{"compound": "SiMe2(NMe2)2 adsorbed on bare Ni(111)", "system": "coverage 1.20 × 10¹⁴ cm⁻², molecular state", "method": "vdW-DF2", "remark": "the same calculation in r2SCAN+rVV10 missed its lab check", "Ead (negative values indicate attraction to the surface) [eV]": -0.69}
{"compound": "Si(001)-(2×1):H at an in-plane strain of −1.5%", "system": "reaction C (second layer) + Si (top layer) → C (top layer) + Si (second layer) (direct exchange between the top two layers; the two bonded atoms swap places directly, with no adatom or vacancy to help), slab model with a 2.29 nm² lateral cell", "method": "transition-state theory on rev-vdW-DF2//r²SCAN+rVV10", "remark": "not checked against measurements; a spin crossing wasn't calculated; a structure isn't fully relaxed; its electronic state is in doubt", "log k (base 10, s⁻¹), 400 °C": -8.3, "log k (base 10, s⁻¹), 600 °C": -3.2, "log k (base 10, s⁻¹), 800 °C": -0.1, "log k (base 10, s⁻¹), 1000 °C": 2.1}
{"compound": "aqueous cleavage of the As-O bond of As(OH)2-OAs(OH)2 (a cluster model of the native oxide of a III-V compound of As) by OH⁻", "system": "extra explicit waters: 3, etchant: 1 M, mechanism: direct (no adduct), path: alternative to the lowest found", "method": "LC-ωPBE-D3(BJ)/SMD//B3LYP-D4", "remark": "this method missed its lab check", "activation free energy at 25 °C (largest rise from the reactants or any earlier minimum) [kJ/mol]": 65.7}
{"compound": "the gas-phase reaction MoOCl4 + Si(NH2)(OSiH3)3 → Mo(OSi(OSiH3)3)(NH2)Cl4", "system": "second reactant: a molecular model of an amino group on oxide; surface modeled: silicon oxynitride", "method": "ωB97X-D3(BJ)", "reaction entropy change ΔS at 298 K and a pressure of 1 bar [J/(mol K)]": -209.8, "zero-point vibrational energy contribution to the heat of reaction [kJ/mol]": 9.3}
{"compound": "porous organosilicate glass (SiCOH) with two methyl groups to three Si (modelled as Si27C18O45H54)", "system": "one HF molecule, at one cell's lowest site, centred 2.67 Å from the nearest atom of the undisturbed glass, closest contact H to O 1.63 Å", "method": "PBE0-D3(BJ) on r²SCAN+rVV10 geometries", "remark": "not checked against measurements; the glass is a bond-switching model", "dissolution energy (referenced to the free gas, negative if favorable) [eV]": -0.50}
{"compound": "equilibrium in water between reactants [Ag(H₂O)₄]⁺ + C₆H₅N₃ and products [Ag(C₆H₅N₃)(H₂O)₃]⁺ + H₂O", "system": "ligand, in any protonation state: benzotriazole", "method": "PBE0-D3(BJ)/SMD//B3LYP-D4 with 12 explicit outer waters", "remark": "the same calculation in ωB97M-V/SMD missed its lab check; the method's mean absolute error on like measurements is 2.2 log units", "common logarithm of the equilibrium binding constant at 25 °C": 0.9}
{"compound": "Sc_Al–V_N complex at the 180° (21-30) domain wall in wurtzite AlN", "system": "IDB*, kink density 1 per 2.5 cells, wall displacement via kink migration, defect charge state q = +1, located at (0.333, 0.667, 0) and (0.333, 0.667, 0.5) in the non-polar reference (parent) cell, wall coverage one per 82 Å²", "method": "r²SCAN+rVV10", "remark": "not checked against measurements", "barrier to domain-wall motion in the defect-free reference, same wall area [eV]": 1.025}
{"compound": "rhombohedral TiCl₂", "space_group": "#160", "method": "optB88-vdW//rev-vdW-DF2", "remark": "not checked against measurements", "ΔfH at T = 298 K, harmonic, referenced to Ti(s) + Cl₂(g) at p(Cl₂) = 1 bar [eV/atom]": -1.773}
{"compound": "CO₂ on the Si-terminated (10-12) surface of TaSi₂", "method": "optB88-vdW//rev-vdW-DF2", "remark": "the same calculation in rev-vdW-DF2 missed its lab check; the surface itself rearranges; some starts fell apart, so it may be short-lived", "adsorption energy, with more negative values meaning stronger binding [eV]": -0.71, "reaction energy to form it from the gases H₂O, CH₄ and H₂ [eV]": 1.17}
{"compound": "amorphous Si3N4 with 4.3 NH2 and 4.3 NH per nm²", "system": "reaction C5HF6O2* + H2 → Hhfac + H* at a full inhibitor layer of hexafluoroacetylacetone (enol) (bound by Hhfac + NH2* → C5HO2F6* + NH3; 1.7 per nm²), 1.16 nm² cell, gas at 10 Pa", "method": "transition-state theory on HSE06-D3(BJ)//r²SCAN+rVV10", "remark": "r2SCAN+rVV10 missed its lab check on layers' densities and losses; its edge-sharing tetrahedra may be unusually reactive; one patch of a glass that a learned potential made; the slab has a lower form", "base-10 logarithm of the per-site net rate in s⁻¹ at 150 °C, assuming no competing reactions": -22.7, "base-10 logarithm of the per-site net rate in s⁻¹ at 250 °C, assuming no competing reactions": -18.0, "base-10 logarithm of the per-site net rate in s⁻¹ at 350 °C, assuming no competing reactions": -14.8, "base-10 logarithm of the per-site net rate in s⁻¹ at 450 °C, assuming no competing reactions": -12.5}
{"compound": "the gas-phase reaction B(OEt)3 + NH3 → B(NH2)(OEt)2 + EtOH", "method": "PBE0-D3(BJ)", "imaginary frequency of the transition state (absolute value) [cm-1]": 1272, "transition-state N-H bond length (bond being broken) [Å]": 1.335, "transition-state B-O bond length (bond being broken) [Å]": 1.616, "length of the incipient O-H bond at the first-order saddle point [Å]": 1.180, "length of the incipient B-N bond at the first-order saddle point [Å]": 1.574}
{"compound": "amorphous SiO₂ surface with an OH density of 4.1 nm⁻²", "system": "reaction O-H* + LaCp3 → O-La(C5H5)2* + CpH (LaCp3 = tris(cyclopentadienyl)lanthanum), 1.45 nm² of surface per supercell", "method": "HSE06-D3(BJ)//r²SCAN+rVV10", "remark": "r2SCAN+rVV10 missed its lab check on barriers; one patch of a glass that a learned potential made; the slab has a lower form", "ΔE‡ (from the adsorbed state) [eV]": 0.79, "ΔETS (vs. separated reactants) [eV]": -0.82}
{"compound": "theta-Al₂O₃", "system": "N substitutional on O, lowest-energy configuration for each charge state", "method": "HSE", "remark": "the supercell may bias an open shell's anisotropy; not checked against measurements", "formation energy sensitivity to equibiaxial tensile strain in the (001) plane for the defect with charge 0, ∂E_form/∂ε [meV/%]": -84, "dE_f/dε (uniaxial stress ∥ [100], tensile ε > 0, q = 0) [meV/%]": -28}
{"compound": "gas-phase dissociative ionization e⁻ + GeMe3(SiCl3) → GeMe2(SiCl3) + CH3⁺ + 2 e⁻", "method": "r²SCAN-D4//ωB97X-D3(BJ)", "remark": "not checked against measurements", "minimum energy thermochemically required for the reaction at 0 K [eV]": 13.21}
{"compound": "an isolated pair of neutral Nb and Bi atoms", "system": "lowest electronic state found, relative to the separate atoms", "method": "scalar-relativistic CCSD(T)", "remark": "not checked against measurements; lacks spin-orbit coupling, which matters here", "V(r = 1.1 Å) [eV]": 198.5, "V(r = 1.2 Å) [eV]": 133.5, "V(r = 1.3 Å) [eV]": 90.81, "V(r = 1.4 Å) [eV]": 61.63, "V(r = 1.6 Å) [eV]": 27.36, "V(r = 1.8 Å) [eV]": 10.86}
{"compound": "amorphous form of In₂O₃", "system": "In atom (bonded to 4 O; to 5 O without the defect; 2.37 Å from the defect) at an O vacancy holding one H (charge +1; as H on metal; the missing O was bonded to 4 In; nearest metals In at 2.0 Å, In at 2.1 Å, In at 2.4 Å, In at 2.4 Å and In at 3.7 Å)", "method": "r²SCAN", "remark": "such values missed their lab check, which had only other elements; a learned potential made the glass; the sign means little, as η is near 1", "C_Q (e²qQ/h) of ¹¹⁵In [MHz]": 226, "electric field gradient asymmetry parameter": 0.97}
{"compound": "wurtzite ZnO", "space_group": "P63mc", "system": "Cu on Zn's site next to a vacancy of Zn, in its lowest form at each charge", "method": "DD-r²SCAN", "remark": "not checked against measurements", "transition level ε(0/-) measured from the VBM [eV]": 1.27, "pressure derivative of the (0/-1) level position above the valence-band maximum [meV/GPa]": -13, "pressure coefficient of EC − ε(0/-1) [meV/GPa]": 29}
{"compound": "PdBr⁻ + O dissociation channel of electron attachment to an isolated PdOBr molecule", "method": "PBE0-D3(BJ)//ωB97X-D3(BJ)", "remark": "not checked against measurements", "minimum energy thermochemically required for the reaction at 0 K [eV]": 0.47}
{"compound": "bare amorphous HfO₂ surface", "system": "reaction Hf* + 4 Hhfac(g) → Hf vacancy holding 4 H + Hf(hfac)4(g) at a top Hf atom (originally bonded to 5 O), periodic surface cell, 1.19 nm² in area", "method": "RPBE//r²SCAN+rVV10", "remark": "r2SCAN+rVV10 missed its lab check on which materials etch; one patch of a glass that a learned potential made", "overall energy of reaction per atom etched [eV]": -2.53}
{"compound": "gaseous Cu(OMe)2", "system": "name: dimethoxocopper", "method": "binary-encounter-Bethe (BEB) theory on Hartree-Fock orbitals with an ωB97M-V threshold", "remark": "not checked against measurements; its ionization threshold is unsure; Hartree-Fock's electronic state may differ from DFT's", "total EI cross section (70 eV) [Å²]": 11.3, "total EI cross section (100 eV) [Å²]": 11.5, "total EI cross section (200 eV) [Å²]": 9.88, "total EI cross section (500 eV) [Å²]": 6.30, "total EI cross section (1000 eV) [Å²]": 3.98}
{"compound": "the gas-phase reaction ZrCl3(NEtMe) → ZrCl3 + NEtMe", "method": "ωB97M-V//PBE0-D3(BJ)", "remark": "not checked against measurements", "bond dissociation enthalpy at 298 K [kJ/mol]": 373.0, "Gibbs energy change on reaction at 298 K and 1 bar [kJ/mol]": 319, "Gibbs energy change on reaction at 500 K and 1 bar [kJ/mol]": 281, "Gibbs energy change on reaction at 700 K and 1 bar [kJ/mol]": 245}
{"compound": "gas-phase reaction In(NMe2) → In + NMe2", "method": "a collision-limit estimate on CCSD(T)//PBE0-D3(BJ)", "remark": "not checked against measurements; spin-orbit coupling is treated only roughly", "log10 k∞ (s⁻¹), upper bound, 200 °C": -10.5, "log10 k∞ (s⁻¹), upper bound, 300 °C": -5.8, "log10 k∞ (s⁻¹), upper bound, 400 °C": -2.6}
{"compound": "organosilicate glass (SiCOH) with CH2 as a quarter of its bridges (modelled as Si32C16O48H32)", "system": "reaction Si-O + HBr → Si-Br + H-O of one molecule with one Si-O bond, at one 1.62 Å bond picked for a low product, with the attacked Si bonded to 4 O, and the leaving O to 2 Si at an angle of 131° to the bond, at the transition state", "method": "r²SCAN+rVV10", "remark": "the glass is a bond-switching model; the highest of 2 saddles", "atoms-in-molecules (AIM) charge on the Si undergoing attack [e]": 3.17, "QTAIM charge of the leaving O atom [e]": -1.55, "Bader charge on the Br atom of the molecule [e]": -0.69, "Bader charge on the transferred H atom [e]": 0.68}
{"compound": "Y,Si-codoped polar orthorhombic (Pca2_1) HfO₂ with Y on 12.5% and Si on 6.25% of the cation sites and compensating vacancies on 3.12% of the O sites", "system": "relaxed lattice parameters and positions (zero stress), one Hf₂₆Y₄Si₂O₆₂ SQS, no configurational averaging", "method": "HSE06 on r²SCAN+rVV10 geometries", "remark": "not checked against measurements; the polar phase is strongly distorted", "calculated band-gap energy (counting any defect levels) [eV]": 5.53}
{"compound": "amorphous TiO2 with 4.1 OH per nm²", "system": "reaction O-H* + MoCl5 → O-MoCl4* + HCl at a full inhibitor layer of butanethiol (bound by BuSH + OH* → C4H9S* + H2O; 2.7 per nm²), 1.46 nm² cell", "method": "optB88-vdW//r²SCAN+rVV10", "remark": "not checked against measurements; a lower path may exist; an unconfirmed saddle; one patch of a glass that a learned potential made", "ΔETS (vs. separated reactants) [eV]": -0.19, "ΔE‡ (from the adsorbed state) [eV]": 1.48, "increase in TS energy caused by the inhibitor, relative to the uninhibited surface, each at its best site [eV]": 0.71}
{"compound": "(32-51) TB in h.c.p. Ru", "method": "RPBE", "remark": "the same calculation in r2SCAN missed its lab check", "grain boundary energy [J m⁻²]": 1.840}
{"compound": "cubic NiAl", "space_group": "#221", "system": "cleavage along the (111) plane, cleaved between atomic layers 0.83 Å apart, one surface Ni-terminated and the other Al-terminated", "method": "r²SCAN", "decohesion energy without relaxation at a separation of 1.4 Å beyond the equilibrium interplanar spacing [J m⁻²]": 3.256, "decohesion energy without relaxation at a separation of 1.9 Å beyond the equilibrium interplanar spacing [J m⁻²]": 3.973, "decohesion energy without relaxation at a separation of 2.6 Å beyond the equilibrium interplanar spacing [J m⁻²]": 4.485, "decohesion energy without relaxation at a separation of 3.6 Å beyond the equilibrium interplanar spacing [J m⁻²]": 4.748, "unrelaxed W_sep at large separation [J m⁻²]": 4.839}
{"compound": "cubic RhAl", "space_group": "#221", "system": "free-standing (110) slab, 0.63 nm thick,, 3-atomic-layer-thick film", "method": "PBEsol on rescaled r²SCAN geometries", "remark": "this method missed its lab check on elements' work functions", "workfunction ϕ [eV]": 4.86}
{"compound": "the gas-phase dissociative electron attachment e⁻ + ZnEt(OMe) → Zn(OMe) + C2H5⁻", "method": "PBE0-D3(BJ)//ωB97X-D3(BJ)", "remark": "not checked against measurements", "minimum energy thermochemically required for the reaction at 0 K [eV]": 3.21}
{"compound": "wurtzite GaN containing 41.7 at.% scandium relative to total cations", "system": "(0001) epitaxial film, biaxial strain of -2%, alloy modelled by one Ga₂₈Sc₂₀N₄₈ SQS, spatially uniform P reversal passing through hexagonal BN-like layers", "method": "r²SCAN+rVV10", "remark": "this method missed its lab check; real films switch at far lower fields", "theoretical intrinsic coercivity from the steepest slope of the polarization-reversal path, forward [MV/cm]": 29.0, "backward-switching intrinsic Ec, from the steepest gradient of the energy–polarization path [MV/cm]": 28.7}
{"compound": "V_O defect in the interface region of a-Al₂O₃ on a-InGa₃Zn₂O₈", "system": "a-InGa₃Zn₂O₈ side of interface 1, d = 0.3 Å", "method": "TASK", "remark": "one site in one model; the glass itself may hold the carrier; includes a wider rearrangement of the stack; a lower structure may be missing; the same calculation in HSE06 missed its lab check", "Et − Ev (+2/0), a-InGa₃Zn₂O₈ [eV]": 1.86}
{"compound": "bond-breaking step that turns adsorbed Ti(NH₃)I₃ into adsorbed Ti(NH₃)I₂ plus iodine adatom on N/Ti-terminated TiN(100)", "method": "harmonic transition-state theory on optB88-vdW//rev-vdW-DF2", "remark": "the same calculation in rev-vdW-DF2 missed its lab check on barriers", "log10 of the forward rate constant in s⁻¹ at 200 °C": 7.3, "log10 of the forward rate constant in s⁻¹ at 300 °C": 8.4, "log10 of the forward rate constant in s⁻¹ at 400 °C": 9.1, "base-10 logarithm of the per-site reverse rate constant in s⁻¹ at 300 °C and unit coverages": 12.3}